CaO in P6_3/mmc | GLLB-SC | theoretical Eg 6.6 eV; vs experimental value: CaO (rocksalt, Fm-3m): band gap 6.9 eV